{"compound": "VIr2", "space_group": "C2/m, #12", "method": "HSE06", "formation enthalpy [eV/atom]": -0.5}
{"compound": "Sc2AsBi", "space_group": "R-3m, #166", "method": "HSE06", "remark": "doubtful: it includes the strain energy of another functional's geometry", "formation enthalpy [eV/atom]": -1.2}